Computed values

HoSeBr (Pmmn, orthorhombic), selenium vacancy (V_Se)
functional: the study of a defect in DD-RSH-CAM (with r²SCAN+rVV10's lattice and size correction)
remark: 4f levels left out
depth of the deepest CTL from the closest band edge (DD-RSH-CAM functional): 1.37 eV
DD-RSH-CAM donor ionisation energy E_CBM − ED of the anion vacancy: 0.84 eV

antifluorite Mg2C, aluminum in an interstitial position (Al_i)
functional: the study of a defect in DD-RSH-CAM (with r²SCAN's lattice and size correction)
depth of the deepest CTL from the closest band edge (DD-RSH-CAM functional): 0.57 eV

Ba5OS4 (I4, tetragonal), sulfur vacancy (V_S)
functional: the study of a defect in DD-RSH-CAM (in r²SCAN+rVV10's lattice)
depth of the deepest CTL from the closest band edge (DD-RSH-CAM functional): 1.49 eV
DD-RSH-CAM donor ionisation energy E_CBM − ED of the anion vacancy: 0.39 eV

BaSrO2 (R-3m, rhombohedral), copper in an interstitial position (Cu_i)
functional: the study of a defect in DD-RSH-CAM (on r²SCAN's structures)
depth of the deepest CTL from the closest band edge (DD-RSH-CAM functional): 2.20 eV

rock-salt BaTe (Fm-3m), Te vacancy
functional: the study of a defect in DD-RSH-CAM (in r²SCAN+rVV10's lattice)
depth of the deepest CTL from the closest band edge (DD-RSH-CAM functional): 1.16 eV
DD-RSH-CAM donor ionisation energy E_CBM − ED of the anion vacancy: 0.18 eV

K2HoWO4(PO4) (Ibca, orthorhombic), oxygen vacancy (V_O)
functional: the study of a defect in DD-RSH-CAM (with r²SCAN's lattice and size correction)
remark: 4f levels left out
depth of the deepest CTL from the closest band edge (DD-RSH-CAM functional): 4.01 eV
DD-RSH-CAM donor ionisation energy E_CBM − ED of the anion vacancy: 4.01 eV

MgHgSn2P4 (I-4, tetragonal), hydrogen in an interstitial position (H_i)
functional: a hydrogen-like model (on r²SCAN+rVV10's band mass)
remark: a hydrogen-like estimate
depth of the deepest CTL from the closest band edge (DD-RSH-CAM functional): 0.01 eV
EC − ED of interstitial hydrogen (DD-RSH-CAM): 0.01 eV

8H-SiC, calcium in an interstitial position (Ca_i)
functional: the study of a defect in DD-RSH-CAM (with r²SCAN's lattice and size correction)
depth of the deepest CTL from the closest band edge (DD-RSH-CAM functional): 0.07 eV

Zn5Al2S8 (I-4m2, tetragonal), copper in an interstitial position (Cu_i)
functional: the study of a defect in DD-RSH-CAM (with r²SCAN's lattice and size correction)
depth of the deepest CTL from the closest band edge (DD-RSH-CAM functional): 0.94 eV

InAsSe (Pnma, orthorhombic), hydrogen in an interstitial position (H_i)
functional: the study of a defect in DD-RSH-CAM (with r²SCAN+rVV10's lattice and size correction)
depth of the deepest CTL from the closest band edge (DD-RSH-CAM functional): 0.24 eV
EC − ED of interstitial hydrogen (DD-RSH-CAM): 0.24 eV
DD-RSH-CAM formation energy of H_i⁺ at the VBM referenced to H2 gas: 0.53 eV

ScI3 (P63/mmc), I vacancy
functional: the study of a defect in DD-RSH-CAM (with r²SCAN+rVV10's lattice and size correction)
depth of the deepest CTL from the closest band edge (DD-RSH-CAM functional): 1.00 eV
DD-RSH-CAM donor ionisation energy E_CBM − ED of the anion vacancy: 1.00 eV

Cs2HfI6 (Fm-3m), I vacancy
functional: the study of a defect in DD-RSH-CAM (in r²SCAN+rVV10's lattice)
depth of the deepest CTL from the closest band edge (DD-RSH-CAM functional): 1.00 eV
DD-RSH-CAM donor ionisation energy E_CBM − ED of the anion vacancy: 1.00 eV